1. GaTaMo2Te3 (space group P21/m, No. 11): r2SCANh calculated minimum direct band gap 0.45 eV, mass density 7.49 g/cc, energy relative to competing phases 125 meV atom⁻¹
2. GaAlTe3 (space group Cc, No. 9): derived from HSE06, and from the study of doping limits (r2SCAN+rVV10, against HSE06's band edges) doping-limit window width 1.55 eV
3. chalcopyrite lithium gallium telluride (space group I-42d, No. 122): an optimally tuned hybrid (PBE-based, with a spin-orbit correction) calculated E_g^dir − E_g (optimally tuned hybrid) 0.11 eV
4. Si3O6S (space group P1, No. 1): the study of doping limits (r2SCAN, against HSE06's band edges) E_CBM − E_pin for n-type doping 0.54 eV
5. ScTi3S6 (space group P-1): r²SCAN average volume per atom 19 Å^3/atom
6. Fe5Rh2Pd3 (space group C2/m, No. 12): r²SCAN mass density 9.79 g/cc, energy relative to competing phases 52 meV atom⁻¹, energy of cohesion 4.79 eV atom⁻¹, density of states at the Fermi energy 0.51 per eV per atom
7. ZnTaNbO6 (space group Pbcn, No. 60): r²SCAN mass density 7.08 g/cc, energy relative to competing phases 11 meV atom⁻¹, energy of cohesion 6.37 eV atom⁻¹
8. Sc4Zr2Cu8Be12Zn3 (space group C2/m, No. 12): r²SCAN shear modulus of elasticity 91 GPa, Young's modulus of elasticity 217 GPa
9. Mg4NbRh4Ga (space group Cmmm): r²SCAN average volume per atom 16 Å^3/atom
10. PbInTe2 (space group R-3m, No. 166): r2SCAN+rVV10 K_0 46 GPa
11. Pb8Tb18I18Cl (space group P-3m1, No. 164): r2SCAN+rVV10 (remark: 4f moments left out) net magnetic moment μ 0.0 μ_B/atom
12. LiSr3AlSb2Se2 (space group P2/m, No. 10): r2SCAN+rVV10 average volume per atom 29 Å^3/atom
13. Li7BiTe2 (space group Immm, No. 71): r2SCAN+rVV10 formation energy -0.9 eV atom⁻¹
14. La2RuSi3 (space group Fmmm): r²SCAN net magnetic moment μ 0.0 μ_B/atom
15. TlDy15O23(O2) (space group P1, No. 1): HSE06 (remark: 4f levels left out) calculated minimum direct band gap 4.27 eV, calculated band gap with SOC 4.22 eV
16. Sc4Ir7As6 (space group Im-3m), (111) surface: r²SCAN DFT-r2SCAN CH3 adsorption energy 0.29 eV
17. NiPd3Ge3As (space group Pm, No. 6): r²SCAN shear modulus of elasticity 49 GPa, Young's modulus of elasticity 132 GPa
18. ordered AlSb0.5P0.5 (space group P-4m2, No. 115), (100) facet: r2SCAN+rVV10 surface energy per unit area 0.8 J/m²
19. Ba3AlN3 (space group P21/c, No. 14): r2SCAN+rVV10 net magnetic moment μ 0.0 μ_B/atom
20. TiTa2Au (space group P4/nmm, No. 129): r²SCAN shear modulus of elasticity 52 GPa, Young's modulus of elasticity 143 GPa
21. NaZn3AlS5 (space group P212121): r2SCAN+rVV10 net magnetic moment μ 0.0 μ_B/atom
22. SiOS (space group C2, No. 5): r2SCAN+rVV10 average volume per atom 20 Å^3/atom
23. Ag6Be3Sn2MoTe11Br (space group Cm, No. 8): HSE06 calculated electronic band gap 0.2 eV
24. LiGe10MoTe8Se4 (space group P3m1): r2SCAN+rVV10 (remark: the magnetic order is undecided) energetic preference for ferromagnetism over the lowest-lying alternative ordering -1 meV per magnetic atom